Calculated properties

At the PET-OMAD-S (machine-learned potential) level, SrSn4Se3S2 (Immm) shows a formation energy per atom of -0.78 eV/atom.
According to SevenNet-0+D3(BJ) (machine-learned potential), baddeleyite-type NbNO (P21/c) has a formation energy per atom of -1.73 eV/atom.
According to PBEsol, CsGaSe2 (C2) has a formation energy per atom of -0.95 eV/atom.
According to SevenNet-l3i5 (machine-learned potential), ScCoH6 (R-3m) has a formation energy per atom of -0.17 eV/atom.